Formula & Space group & System & Functional & Remark & Result \\
\hline
CsCl-type NiAl(110) / 4 atomic planes of W2N (fcc metal with ordered N in half of its octahedral holes)(001) / CsCl-type NiAl(110) junction & - & bottom/middle/top, surface cell ratio 3:2:3, ε_max = 3.7%, in-plane rotation of close-packed rows between adjacent crystals 11° (lower interface), 11° (upper interface) & PBEsol + Landauer transport & the same calculation in r2SCAN missed its lab check on sharp joins of pure metals; an idealized interface & specific resistance 1.98 fΩ m²; mean electron reflection probability 67.0 %; Landauer conductance per area 0.3375 ×10¹⁵ S/m² \\
bare Ru(0001) & - & band of the O-C stretch of CH3 bonded to O (mixed with the skeletal bend at Ru bonded to O and 9 Ru; one mode per cell) at the reacting site before the step OMe* + H* → MeOH (earlier: MeOH dissociates at a bond to H), 1.0 nm² cell & rev-vdW-DF2 & not checked against measurements & infrared intensity (per cell, field normal to the surface) 50 km/mol \\
amorphous Si3N4 with 4.3 NH2 and 4.3 NH per nm² & - & reaction [C4H11N]* + HfCl4 → [C4H11N]·HfCl4 at a full inhibitor layer of butylamine (bound by BuNH2 → C4H11N*; 1.7 per nm²), less one molecule per cell,, 1.16 nm² cell, gas at 10 Pa & transition-state theory on r²SCAN+rVV10 & not checked against measurements; its edge-sharing tetrahedra may be unusually reactive; one patch of a glass that a learned potential made; the reference layer relaxed to a lower form; the slab has a lower form; with estimated vibrations & log10 of the prefactor of the reaction from the adsorbed state in s⁻¹ (250 °C) 13.1; log10 of the rate constant of the reaction from the adsorbed state in s⁻¹ (250 °C) -9.9 \\
an isolated pair of neutral Ti and Au atoms & - & lowest electronic state found, spin-unrestricted & scalar-relativistic r²SCAN & - & expectation value of S² (0.7 Å apart) 3.77; expectation value of S² (0.8 Å apart) 3.77; expectation value of S² (0.9 Å apart) 3.77; expectation value of S² (1 Å apart) 3.77; expectation value of S² (1.1 Å apart) 3.77; expectation value of S² (1.2 Å apart) 3.77 \\
gaseous BuPO3H2 & - & name: butylphosphonic acid & CCSD(T)//ωB97X-D3(BJ) & - & vertical ionization energy 10.87 eV \\
free-standing wz-GaN(0001) (bulk space group P6_3mc, thickness of 2 cation layers) & - & 2×2 supercell, 3 OH⁻ adsorbed on the positive surface and as many H⁺ on the negative surface per 35 Å² cell & HSE06 on r²SCAN+rVV10 geometries & not checked against measurements; sensitive to the arrangement of H; the k-mesh can miss a band edge & electron affinity (from the bulk band edge, polarization's positive face) 4.19 eV; electron affinity (from the bulk band edge, polarization's negative face) 1.76 eV \\
clean Mo(110) surface & - & reaction MoO2Cl2 → MoO2Cl2* (between the inhibitors) at a full inhibitor layer of ethanethiol (bound by EtSH → C2H5S* + ½ H2; 5.9 per nm²), less one molecule per cell,, surface cell area 1.54 nm² & r²SCAN+rVV10 & not checked against measurements; the top may be a constrained point on the way into the layer & transition-state energy (relative to the separated reactants) -1.24 eV \\
AlH(CH₃)₂F(a) → Al(CH₃)₂F(a) + H(a) on Al-terminated RuAl(100) predosed to a coverage of 13.0 F atoms/nm² & - & supercell area of 1.07 nm² & harmonic transition-state theory on rev-vdW-DF2 & this method missed its lab check on clean surfaces' barriers; the layer rearranges into a higher form than its reference, and a lower one may exist; an adsorbed state may be short-lived; the surface itself rearranges; no saddle, and the path may rise further & log10 of the backward rate constant in s⁻¹ (300 °C, per site at unit coverages) 12.7 \\
the gas-phase reaction Y(thd)3 → Y(thd)2 + thd & - & thd: 2,2,6,6-tetramethyl-3,5-heptanedionato & a collision-limit estimate on ωB97M(2)//PBE0-D3(BJ) & not checked against measurements; the functionals disagree widely; the program warned about an electronic state & log10 of an upper bound on the high-pressure rate constant in s⁻¹ (200 °C) -41.0; log10 of an upper bound on the high-pressure rate constant in s⁻¹ (300 °C) -30.1; log10 of an upper bound on the high-pressure rate constant in s⁻¹ (400 °C) -22.5 \\
non-crystalline SiC hydrogenated to 42 at.% H (cell formula Si₄₀C₄₄H₆₀) & - & one HF molecule & transition-state theory on PBE0-D3(BJ) on r²SCAN+rVV10 geometries & not checked against measurements; the glass is a bond-switching model; may hold only below about 10^4 Pa; uncertain by an order of magnitude or more; a real film may be far more permeable & log10 of the permeability in mol/(m s Pa) (dilute gas, 25 °C, median over 5 cells) -28.2 \\
diamond cubic Si & Fd-3m & vacancy of Si next to interstitial Li, charge +1, spin 1, about Cs symmetry, nucleus: Li with 3 Si at 2.45 to 2.54 Å, part of the defect, 2.45 Å from the atom with the most spin & HSE06 & - & principal ⁷Li hyperfine value (smallest in size) 21.3 MHz; principal ⁷Li hyperfine value (middle in size) 29.0 MHz; principal ⁷Li hyperfine value (largest in size) 30.4 MHz \\
the (1 0 11)[010] symmetric tilt grain boundary in C11b MoSi2 & - & - & RPBE & not checked against measurements & work of separation 2.73 J/m² \\
the gas-phase ion-pair formation e⁻ + MoHCl4 → MoHCl3⁺ + Cl⁻ + e⁻ & - & - & r²SCAN-D4//ωB97X-D3(BJ) & not checked against measurements & thermochemical threshold energy at 0 K 7.70 eV \\
adsorbate-free (111) surface of CoSi₂ with Si/Co/Si as its top three atomic layers & - & surface Co atom (bonded to 7 Si, and to B of the adsorbate; 0.4 Å below the adsorbate-free surface's top heavy atom) beside reacted BF3 (split into BF2 (on Co) and F (on Si)), surface coverage 0.91 nm⁻² & PBEsol ΔSCF on r²SCAN+rVV10 geometries & its lab check passed, but had no case like this; other products may be lower & core-level Co 2p3/2 binding-energy shift (relative to the substrate's own line) 0.03 eV \\
cubic diamond (C) & - & Al at an interstitial site (Alᵢ), charge state +2, 1 unpaired electron, free-carrier scattering neglected, defect concentration 1 × 10²⁰ cm⁻³ & HSE06 (partly with r²SCAN force constants) + T-matrix and Boltzmann transport & the same calculation in r2SCAN missed its lab check on dopants that give free carriers; leaves out scattering by the defect's spin or reorientation; from a small supercell, whose images affect the defect strongly & lattice thermal conductivity at 300 K (free paths limited by boundaries to 20 nm) 57.5 W/(m K); lattice thermal conductivity at 300 K (free paths limited by boundaries to 100 nm) 135 W/(m K); lattice thermal conductivity at 300 K (free paths limited by boundaries to 1000 nm) 260 W/(m K) \\
α-quartz SiO2 & P3221 & Al on Si's site next to interstitial H, charge -1, spin 1/2, about C1 symmetry, nucleus: O with 2 Si at 1.61 to 1.62 Å, 2.45 Å from the atom with the most spin & PBEsol on HSE06 geometries & this charge is never the stable one & isotropic ¹⁷O hyperfine coupling a -12.3 MHz; axial ¹⁷O hyperfine coupling b (A∥ = a + 2b) -3.68 MHz; quadrupole coupling eQVzz/h of ¹⁷O -5.12 MHz; net spin on the atom (in its Voronoi cell) 0.022 electrons \\
amorphous InGaZnO₄ generated with a cooling rate of 3 K/ps & - & O atom (bonded to 1 In, 1 Ga and 1 Zn; 3.88 Å from the defect) at an O vacancy holding one H (charge +1; as H on metal; the missing O was bonded to 3 In; nearest metals In at 1.9 Å, In at 2.2 Å, In at 2.3 Å, Ga at 2.9 Å and Ga at 3.5 Å) & HSE06 on r²SCAN geometries & such values missed their lab check; a learned potential made the glass & quadrupole coupling C_Q of ¹⁷O -5.06 MHz \\
an α-In2Se3-type monolayer of In2S3 & - & at -4% biaxial strain, relaxed from a polar start, fourfold metal below and sixfold above & r²SCAN & not checked against measurements; another form is lower than the polar one & lattice constant 3.733 Å; thickness between its outer atomic planes 6.55 Å; height of the middle anion above the metals' mean 0.353 Å; out-of-plane 2D polarization (positive upward) -14.88 pC/m; electrostatic potential step (vacuum above minus below) -1.681 V; mean in-plane 2D stress (positive if tensile) -5.54 N/m \\
H⁺ fragment ion production via e⁻ + InH₃(PH₃) → InH₂(PH₃) + H⁺ + 2e⁻ in the gas phase & - & - & r²SCAN-D4//ωB97X-D3(BJ) & not checked against measurements & thermochemical threshold energy at 0 K 16.58 eV \\
nucleophilic attack by F⁻(aq) on the SiON model cluster Si(NH₂)₂(OH)-OSiH₃ with rupture of the Si–O bond & - & 3 added explicit waters, c(etchant) = 1 mol/L, along the associative path & ωB97M-V/C-PCM//B3LYP-D4 & this method missed its lab check & Gibbs energy of the reactant complex relative to the separated reactants (25 °C) 24.5 kJ/mol; Gibbs energy of the first transition state relative to the separated reactants (Si-F forms, 25 °C) 55.8 kJ/mol; Gibbs energy of the intermediate relative to the separated reactants (adduct, 25 °C) 25.7 kJ/mol; Gibbs energy of the second transition state relative to the separated reactants (Si-O breaks, 25 °C) 65.3 kJ/mol; Gibbs energy of the product complex relative to the separated reactants (25 °C) 17.8 kJ/mol \\
F-transfer step from adsorbed ZnF₂ to the Rh(111) surface, ZnF₂* → ZnF* + F* & - & - & optB88-vdW//rev-vdW-DF2 & the same calculation in rev-vdW-DF2 missed its lab check & activation barrier from the adsorbed reactant 0.15 eV; energy of the transition state relative to the gas-phase reactant -1.21 eV \\
C15 HfW₂ & Fd3̄m & r²SCAN geometry & r²SCAN & - & product ρλ of resistivity and mean free path (constant mean free path) 16.1 ×10⁻¹⁶ Ω m² \\
clean Cu(111) surface & - & reaction MoO2Cl2 → MoO2Cl* + Cl* at a full inhibitor layer of pyridine (bound by pyridine → C5H4N* + ½ H2; 4.7 per nm²), surface cell area 1.48 nm² & r²SCAN+rVV10 & the inhibitors move aside, over an unknown barrier & reacting Mo-Cl distance at the transition state 3.26 Å; reacting Cl-Cu distance at the transition state 2.51 Å \\
amorphous SiOCN (hydrogen content 11 at.%, cell composition Si₄₀O₄₀N₁₈C₁₀H₁₄) & - & reaction Si-N + H2 → Si-H + H-N of one molecule with one Si-N bond, one reaction site picked for a low-lying product, bond length 1.75 Å, first shell of the attacked Si: 2 O and 2 N, of the leaving N: 3 Si at 125° and 126° to the bond & r²SCAN+rVV10 & barely checked against measurements; the glass is a bond-switching model; probably about 0.2 eV too low, to judge by coupled cluster on molecules & transition-state energy (relative to the free gas and the empty glass) 2.26 eV; activation barrier (from the molecule's lowest state beside the bond) 2.40 eV \\
elementary step Al(N(CH₃)₃)(ads) → Al(ads) + N(CH₃)₃(ads) on the mixed Al/Rh-terminated RhAl(110) surface & - & - & rev-vdW-DF2 & this method missed its lab check & activation barrier from the adsorbed reactant 1.06 eV \\
amorphous In-Ga-Zn oxide (In:Ga:Zn = 1:1:2) & - & Zn atom (bonded to 3 O; to 4 O without the defect; 2.50 Å from the defect) at an O vacancy holding one H (charge +1; as H on metal; the missing O was bonded to 1 In and 3 Zn; nearest metals Zn at 1.8 Å, In at 2.1 Å, Zn at 2.3 Å, Zn at 2.5 Å and Zn at 3.6 Å) & r²SCAN & not checked against measurements; a learned potential made the glass; without the cell's charged background, about 0.2 eV higher per unit of positive charge; with the core hole its sign may differ & initial-state Zn 1s binding-energy shift (relative to its element's mean in the defect-free film) 1.04 eV; initial-state Zn 1s binding-energy shift (relative to the same atom without the defect) 0.94 eV \\
orthorhombic (Pca2_1) HfO₂(111) ferroelectric capacitor with N-terminated MoN(0001) electrodes at zero bias & - & tFE = 6 cation layers, MoN (NiAs type) strained to the FE, abrupt interfaces, single domain, P referenced to Fm-3m fluorite & TASK on r²SCAN+rVV10 geometries & the same calculation in r2SCAN+rVV10 missed its lab check; the electrode is strained by up to 5.9%; an electrode reconstructed; includes any change in the interface's bonding & change in the electron barrier on polarization switching (pointing away from the electrode minus toward it) 0.28 eV \\
a-GaZnO (Ga:Zn = 2:1) & - & Zn atom (bonded to 4 O at 2.01 to 2.04 Å), melt-quench model no. 2, without defects & r²SCAN & such values missed their lab check; a learned potential made the glass & quadrupole coupling C_Q of ⁶⁷Zn 26.3 MHz; field-gradient asymmetry η 0.17 \\
aqueous-phase reaction between H₂O₂ and Hf(NH₂)₃(NHHf(NH₂)₃) producing Hf(NH₂)₄ and Hf(NH₂)₃(OOH) & - & in pure water, 1 M undissociated molecules, continuum solvation only & ωB97M-V/C-PCM//B3LYP-D4 & checked against only a few measurements & Gibbs energy of reaction at 25 °C -62.5 kJ/mol \\
amorphous BN (sp²-bonded) containing one interstitial In atom & - & q = +2, midgap Fermi level, mean over the most stable site in each supercell & r²SCAN & not checked against measurements; the glass is a bond-switching model; the glass settled further in some cells; charge or spin leaves the guest in some cells & solution energy (against bulk In) 2.21 eV; solution energy (against a free In atom) -0.19 eV \\
RuTi & Pm-3m & Cu migration by the vacancy mechanism, on Ti's site, paired with a vacancy of Ti & optB86b-vdW on r²SCAN geometries & the same calculation in r2SCAN missed its lab check; may not be converged with the cell's size; an upper bound & activation energy of diffusion at a fixed vacancy concentration 3.10 eV \\
bare NiSi(010), in the setting Pnma, whose b is the shortest axis & - & surface Ni atom (bonded to 4 Si, and to Cl of the adsorbate; 0.2 Å above the adsorbate-free surface's top heavy atom) beside reacted SiMeCl3 (split into CH3Cl2Si (on Ni and Si) and Cl (on Si)), coverage 0.89 per nm² & RPBE ΔSCF on r²SCAN+rVV10 geometries & its lab check passed, but had no case like this; the thin slab distorts; the surface is metastable, as it has a lower form; other products may be lower & core-level Ni 2p3/2 binding-energy shift (relative to the substrate's own line) -0.87 eV \\